Computed values

In2S3 (indium(III) sulfide) [No. 44]; HSE06; static dielectric constant ε_0 10.7; vs experiment: In2S3 (β, I41/amd): static permittivity = 13.5 (300 K, n-type)
Ca2TeI2 [R-3m]; HSE06+D3; net spin moment 0.00 μ_B/atom
Cu2ScTe3 [No. 12]; r2SCAN+rVV10; rigidity modulus 21 GPa; elastic modulus (E) 53 GPa
Zr3IrN [Cmcm]; r2SCAN+rVV10; ω_p,mid/ω_p,max (principal values) 0.74; solar absorption efficiency of a flat surface 45 %; daylight transmittance at a film thickness of 10 nm 27 %; quasi-static Q_LSPR (−ε_1/ε_2) at 1550 nm 0.07; reflectivity at 1550 nm 65 %; polarization-dependent reflectance difference (1550 nm) 21 points
TeSe2 [No. 5]; HSE06; calculated smallest direct band-gap energy E_g,dir 0.79 eV; calculated electronic band gap E_g with SOC included 0.66 eV
K2AuP [No. 63]; derived from AMSET without the carriers' screening of phonons (r2SCAN's bands fitted to HSE06's, with spin-orbit coupling), and from the phonons' Boltzmann equation (r2SCAN); peak n-type ZT at 600 K with the lattice thermal conductivity scaled from 300 K 0.313
Co2AlB2 [Cmmm]; r²SCAN; calculated density 6.25 g/cm3; energy relative to competing phases 69 meV atom⁻¹; E_coh 5.35 eV per atom; DOS(E_F) 0.36 per eV per atom
GeSiO4 [No. 152]; r²SCAN; calculated density 3.50 g/cm3; energy relative to competing phases 41 meV atom⁻¹; E_coh 5.70 eV per atom